First-principles data

Crystal & Space group & Functional & Calculated bandgap energy [eV] \\
\hline
ordered Cd$_{0.375}$Zn$_{0.625}$S$_{0.75}$Se$_{0.25}$ & P3m1, #156 & M08-HX & 4.17 \\